DFT results

Al1 N1 Ti2 (P6$_{3}$/mmc, no. 194), MAX-phase structure, in tension along [10-10], other stresses relaxed / r²SCAN / strain energy (at 1% tensile strain) 1.2 meV/atom / strain energy (at 2.5% tensile strain) 7.4 meV/atom / strain energy (at 5% tensile strain) 27.9 meV/atom / strain energy (at 7.5% tensile strain) 58.5 meV/atom / strain energy (at 10% tensile strain) 96.3 meV/atom / strain energy (at 12.5% tensile strain) 139.0 meV/atom